{"compound": "La4As3S", "space_group": "Cmmm", "method": "r2SCAN+rVV10", "optical transmission window width above the lowest-energy plasmon [eV]": 0.38, "width of the photon-energy interval showing hyperbolic behaviour [eV]": 0.00, "chroma √(a*² + b*²)": 1, "L* value": 62, "color coordinate a*": 1, "CIE b*": 1}